Computed values

r2SCAN+rVV10 predicts that HCl/β-Ga$_2$O$_3$(010) (reconstructed, initially bare, HCl coverage 10.2 nm⁻²) (simulation cell with a 1.37 nm² cross-section parallel to the surface) (remark: a rebuilt layer, which a real surface needn't reach) has a mean Bader charge after the modification (surface Ga bonded to 1 Cl of the added atoms) of 1.95 e and a mean length of the intact back bonds to O after the modification (surface Ga bonded to 1 Cl of the added atoms) of 1.963 Å.